Calculated properties

Calculations on the rhombohedral W4Mo3 (11-20) surface [R3m, no. 160] (11.1 Å slab) with HSE06 hybrid DFT yield a density of states within about 0.2 eV of the Fermi energy of 0.509 states/eV per atom.
With rev-vdW-DF2, we obtain for a (110)-oriented film of AgCu3 (thickness ≈ 8 Å, indexed as {100} in the underlying cubic cell) (remark: doubtful) a density of states within about 0.2 eV of the Fermi energy of 0.354 states/eV per atom.
Calculations on Ti3Cu4Ge2 [P-62m] with HISS yield a density of states within about 0.2 eV of the Fermi energy of 0.338 states/eV per atom.
With HSE03, we obtain for the rhombohedral Pt3Ni (11-20) surface [R-3m, no. 166] (5.4 Å slab) a density of states within about 0.2 eV of the Fermi energy of 0.520 states/eV per atom, a spin polarization near the Fermi level of -34.02 % and a largest local spin magnetic moment μ_spin of 1.440 μB.
With GGA-PBEsol, we obtain for the tetragonal ZrPd5In4 (101) surface [P4/mmm, no. 123] (6.5 Å slab) a density of states within about 0.2 eV of the Fermi energy of 0.652 states/eV per atom.
With r²SCAN+SOC, we obtain for PdCuZnAl [F-43m] a density of states within about 0.2 eV of the Fermi energy of 0.264 states/eV per atom and an average Fermi velocity of 12.04 10⁵ m/s.
With GGA-PBEsol, we obtain for the (100) surface of TiMoN [P4/nmm] (6.1 Å film) a density of states within about 0.2 eV of the Fermi energy of 0.969 states/eV per atom.
Calculations on the orthorhombic PtPdSi2 (010) surface [Pmc2_1, no. 26] (18.0 Å slab) with DFT-LDA yield a density of states within about 0.2 eV of the Fermi energy of 0.417 states/eV per atom.
Calculations on a (100)-oriented film of SrMgAg (thickness t ≈ 8 Å (ordered-cell indices), Pt substitution at the outermost Ag sites) with DFT-LDA (remark: doubtful) yield a density of states within about 0.2 eV of the Fermi energy of 0.628 states/eV per atom.
With r2SCAN meta-GGA, we obtain for the tetragonal Zr3Au (110) surface [P4/mmm, no. 123] (4.5 Å slab) a density of states within about 0.2 eV of the Fermi energy of 1.220 states/eV per atom.
Calculations on trigonal Sr6Pt2Au [P-31m, no. 162] with HSE06 hybrid DFT yield a density of states within about 0.2 eV of the Fermi energy of 0.439 states/eV per atom.
Calculations on tetragonal LaPb [I4_1/amd, no. 141] with HSE12 yield a density of states within about 0.2 eV of the Fermi energy of 0.486 states/eV per atom and an average Fermi velocity of 5.637 10⁵ m/s.
Calculations on monoclinic Zr3S2Se3Te [Cm, no. 8] with rVV10 yield a density of states within about 0.2 eV of the Fermi energy of 0.132 states/eV per atom, a VRH shear modulus G of 20.67 GPa, a Hill Young's modulus EH of 51.14 GPa and a Hill-averaged Poisson ratio of 0.237.
With GGA-PBEsol, we obtain for tetragonal Hf3Cu [P4/mmm, no. 123] a density of states within about 0.2 eV of the Fermi energy of 0.820 states/eV per atom, an average Fermi velocity of 2.796 10⁵ m/s, a VRH shear modulus G of 53.87 GPa, a Hill Young's modulus EH of 141.2 GPa, an elastic constant C11 of 202.6 GPa and an elastic constant C12 of 67.41 GPa.
With r2SCAN meta-GGA, we obtain for the (010) surface of Fe3B [Pnma] (9.8 Å film) a density of states within about 0.2 eV of the Fermi energy of 0.572 states/eV per atom, a spin polarization near the Fermi level of -47.29 % and a largest local spin magnetic moment μ_spin of 2.828 μB.
With GGA-PBEsol, we obtain for the tetragonal YbPb (101) surface [P4/mmm, no. 123] (13.8 Å slab) a density of states within about 0.2 eV of the Fermi energy of 1.637 states/eV per atom.